Computed values

Crystal & Space group & Theory & V/N [A^3/atom] \\
\hline
Ga$_5$P$_2$As$_2$Sb & R3m, no. 160 & GFN1-xTB (tight binding) & 24.3 \\